GaZnON in No. 29, (110) face, GaN-terminated, with ZnO beneath, from the bulk band edges; HSE; conduction band minimum below the vacuum level: 3.96 eV
ZrNbO4 in C2/m, (010) surface, ending in ZrNbO4 over ZrNbO4, from the bulk band edges; HSE; conduction band minimum below the vacuum level: 3.40 eV